DFT results

amorphous GaZnO_x (Ga/Zn = 1/5), Ga atom (neighbours O at 1.84, 1.90, 1.93, 1.93 and 2.18 Å; nearest metal Ga at 2.86 Å; 3.8 Å from the defect) at an O vacancy (charge +1; the missing O was bonded to 1 Ga and 3 Zn; nearest metals Ga at 1.7 Å, Zn at 1.9 Å, Zn at 2.5 Å, Zn at 2.7 Å and Ga at 3.2 Å) by r2SCAN (remark: a learned potential made the glass; this form is never the stable one in HSE06) => s-projected atomic spin population (PAW sphere) 0.001 electrons, l = 1 projected spin population in the atom's PAW augmentation sphere 0.002 electrons, atomic d spin population ρ_d within the PAW radius 0.001 electrons
single La atom inserted into an amorphous SiN:H network with 20 at.% H, most stable site in each amorphous cell, cell-averaged by r2SCAN (remark: not checked against measurements; the glass is a bond-switching model; charge or spin leaves the guest in some cells; the guest binds to a flaw of the glass in some cells) => E(+/0) - E_VBM 3.10 eV
sinoite (disilicon dinitride oxide), B at the Si position, charge 0, spin 1/2, about C1 symmetry, nucleus: O with 2 Si at 1.62 to 1.64 Å, 2.77 Å from the atom with the most spin by HSE06 => local p-channel spin population (PAW-sphere projection) 0.019 electrons
Pd/Pd(111), single adatom at an A-type step by PBEsol => d_NN(Pd) at the step foot 2.59 Å, Bader partial charge at the base of the step 0.01 e, absolute value of the Hirshfeld magnetic moment at the step's foot 0.00 μB
aluminum nitride, Bi at the Al position, q = +2, defect density 1×10²⁰ cm⁻³, without phonon-carrier scattering by r²SCAN + T-matrix and Boltzmann transport (remark: this method missed its lab check on dopants that give free carriers; the defect's scattering is probably a little low) => avg. phonon-defect scattering rate (ΔIFC only, f = 2 THz) 0.22 ns⁻¹, avg. phonon-defect scattering rate (ΔIFC only, f = 3 THz) 1.4 ns⁻¹, avg. phonon-defect scattering rate (ΔIFC only, f = 4 THz) 5.2 ns⁻¹, avg. phonon-defect scattering rate (ΔIFC only, f = 6 THz) 64 ns⁻¹, avg. phonon-defect scattering rate (ΔIFC only, f = 8 THz) 98 ns⁻¹, avg. phonon-defect scattering rate (ΔIFC only, f = 12 THz) 48 ns⁻¹
methylated a-SiO2 representing SiOCH, with surface densities of 2.8 nm⁻² for Si-CH3 and 1.4 nm⁻² for OH, Mo(CO)6 adsorbed, A = 1.45 nm² per cell by r²SCAN+rVV10 (remark: one patch of a glass that a learned potential made; the slab may have a lower form) => supercell dipole moment change due to adsorption, positive when the positive end points to the vacuum -0.06 e Å, zero-point energy (ZPE) contribution to the adsorption energy 0.02 eV, harmonic adsorption entropy at 250 °C and 1 bar -171 J/(mol K)
gaseous ZrBr, name: zirconium monobromide by r²SCAN-D4//ωB97X-D3(BJ) (remark: not checked against measurements; a ground state's spin is unsure) => adiabatic ionization energy 6.62 eV, vertical electron affinity 0.90 eV, adiabatic electron affinity EA_ad 0.94 eV
clean Ru(0001) compared with amorphous SiO2 with an OH density of 4.1 nm⁻², initial uptake of bis(cyclopentadienyl)ruthenium after the inhibitor 3-hexyne (100 Pa; a full layer wherever it stays), precursor supplied at 10 Pa by transition-state theory on rev-vdW-DF2//r²SCAN+rVV10 (no better than guessing on published processes) (remark: this method missed its lab check on sticking probabilities; first steps on ideal surfaces, not a film's selectivity; one patch of a glass that a learned potential made; the slab has a lower form; this approach missed its lab check on selectivity; uptake on Ru(0001) is rough) => log10 of the uptake rate ratio of Ru(0001) to SiO2 at 150 °C -14.7, log10 of the uptake rate ratio of Ru(0001) to SiO2 at 250 °C -12.8, log10 of the uptake rate ratio of Ru(0001) to SiO2 at 350 °C -11.5
the reaction CCN* → CN* + C* on Ni/Si-terminated NiSi(111) by harmonic transition-state theory on optB88-vdW//rev-vdW-DF2 (remark: the same calculation in rev-vdW-DF2 missed its lab check on barriers; the surface itself rearranges) => 300 °C reverse rate constant per site at unit coverages, log10(k/s⁻¹) 0.5
alpha-GeTe (R3m), F on Te's site by DD-RSH-CAM (remark: a charge may not be stable; a further charge may be stable; this method missed its lab check) => highest stable charge state 1 e, lower limit of the stable charge states -1 e
gas-phase dissociation SiCl2(OMe) → SiCl2 + OCH3 by r²SCAN-D4//ωB97X-D3(BJ) (remark: not checked against measurements) => D_0 3.11 eV
bare Mo(110) surface, ordered monolayer of the alkyne C20H38 (R-C≡CH → RCC* + ½ H2, R = octadecyl), grafting density 3.58 molecules/nm², 1 per simulation cell by optB88-vdW on rev-vdW-DF2 geometries (remark: not checked against measurements; noisy by about 0.05 eV) => surface work function prior to functionalisation 4.85 eV
gas-phase electron-impact dissociative ionization e + V(OH)3 → V(OH)2⁺ + OH + 2e by ωB97M-V//ωB97X-D3(BJ) (remark: not checked against measurements) => E_th (thermochemical, 0 K) 11.48 eV
cubic calcium fluoride (Fm-3m, No. 225), Ge at the Ca position by G0W0@r²SCAN + r²SCAN relaxation energies (remark: an unsure finite-size correction; a charge may not be stable; the host's gap may be too narrow; not converged with the cell's size; not checked against measurements) => E(2−/3−) - E_VBM 9.80 eV
polar orthorhombic (Pca21) ZrO2 with Sr on 3.12% of the cation sites and compensating vacancies on 1.56% of the O sites, ε = -2% (biaxial), (111) film, Zr31SrO63 SQS supercell, uniform P reversal along the tetragonal-mediated path by PBEsol (remark: the same calculation in r2SCAN+rVV10 missed its lab check; real films switch at far lower fields) => E_c (intrinsic, max. path slope, forward) 7.6 MV/cm, theoretical intrinsic coercivity from the steepest slope of the polarization-reversal path, backward 6.5 MV/cm
baddeleyite-type hafnia, Fe at the Hf position, charge 0, spin 2, about C1 symmetry, nucleus: O with 1 Fe at 2.06 Å and 3 Hf at 2.17 to 2.42 Å, 2.06 Å from the atom with the most spin by r²SCAN on HSE06 geometries (remark: the ground state is unsure) => ¹⁷O C_Q -3.86 MHz, net spin within the atom's Voronoi cell 0.021 electrons
monoclinic IGZO (P2/m, No. 10), Al at the Ga position, Ga and Zn ordered in rows, charge 0, Cs symmetry, local vibrational mode: the only one, mainly a stretch of O-Al by PBEsol at r²SCAN's lattice (remark: its lab check passed, but had no case like this; may lie within the host's longitudinal optical band) => mode frequency (harmonic) 687 cm⁻¹
free-standing (001) slab of polar orthorhombic (Pca21) ZrO2 with 8 cation layers, P ∥ c, 1×2 cell, 1 O²⁻ moved (P− face → P+ face) per 53 Å² by one-shot HSE06 on r²SCAN+rVV10 orbitals and geometries (remark: not checked against measurements; the k-mesh can miss a band edge) => ionization energy (IE) of the surface toward which the polarization points 8.11 eV, E_vac − E_VBM at the negative polar surface 8.25 eV, EA (positive polar face) 3.60 eV, electron affinity (EA) on the face with negative polarisation charge 3.73 eV, computed VBM–CBM gap (counting any surface states) 4.51 eV
H-passivated Si(001)-(2×1), reaction SnH4(g) + H* → SnH3* + H2(g) (exchange with a surface group; the molecule's Sn atom gives one of its own H atoms to the leaving group, and takes the surface's) at a surface Si atom, A = 2.36 nm² per surface cell by transition-state theory on HSE06-D3(BJ)//r²SCAN+rVV10 (remark: not checked against measurements) => log10 k (s⁻¹) for barrier crossing from the adsorbed state, 800 °C 4.5, log10 k (s⁻¹) for barrier crossing from the adsorbed state, 1000 °C 6.0
a-TiO2 with a surface OH coverage of 4.1 per nm², reaction O-H* + Ru(EtCp)(NC4H4) → O-Ru(EtCp)* + pyrrole (Ru(EtCp)(NC4H4) = (ethylcyclopentadienyl)(pyrrolyl)ruthenium), A = 1.46 nm² per cell by HSE06-D3(BJ)//r²SCAN+rVV10 (remark: not checked against measurements; one patch of a glass that a learned potential made) => reaction energy with the products still adsorbed, referenced to the separated reactants -1.48 eV, reaction energy between isolated reactants and isolated products -0.54 eV, reaction energy including product desorption, relative to the separated reactants, with the surface annealed -0.78 eV, desorption energy E_des of the gas-phase product 0.95 eV
scission of surface-bound PtI into adsorbed Pt and I on the Si-terminated (011) plane of PtSi (Miller indices referred to axes with b < a < c) by rev-vdW-DF2 => Pt-I separation at the saddle point for the dissociating bond 3.50 Å, magnitude of the imaginary frequency at the transition state in the rigid-slab approximation 32 cm⁻¹, Q_ads^TS (Bader, net) -1.15 e, E_ZPE(TS) − E_ZPE(IS) -0.01 eV
gas-phase dissociation SnHMe2 → SnMe2 + H by B2GP-PLYP-D3(BJ)//ωB97X-D3(BJ) (remark: not checked against measurements) => D_0 1.83 eV
cubic zinc telluride (F-43m, No. 216), As_Te at the (111) CTB, rotation twin, q = -1 by r2SCAN (remark: not checked against measurements) => dopant segregation energy at the site closest to the fault plane, taken from the side of the polar fault with the lower dopant energy, negative values meaning segregation is favored 0.026 eV, dopant segregation energy at the most favorable site near the fault, taken from the side of the polar fault with the lower dopant energy, negative values meaning segregation is favored 0.001 eV
Au_4 cluster on a 1T-HfS2 monolayer, lowest-energy structure found, unreacted with the surface by rev-vdW-DF2 (remark: the same calculation in r2SCAN+rVV10 missed its lab check; rests on an intact structure that is metastable against reacting with the surface) => E_b/n relative to isolated adatoms (positive = attractive) 0.97 eV, detachment energy of one atom to an isolated adatom 1.17 eV